Simulation summary

## hydroxyl-covered m-HfO$_{2}$($\bar{1}$11) with terminal OH at 2.3/nm², bridging OH at 2.3/nm² and H$_{2}$O at 2.3/nm², surface Hf atom (bonded to 6 O, and to O of the adsorbate; 1.9 Å below the adsorbate-free surface's top heavy atom) beside reacted acetylacetone (enol) (split into C5H7O2 (on Hf) and H (on O)), coverage 0.76 per nm²
r2SCAN+rVV10 results
remark: other products may be lower
length of the shortest hafnium–oxygen bond: 2.00 Å
maximum Hf–O bond length: 2.37 Å
Hf–O bond length to the adsorbate: 2.13 Å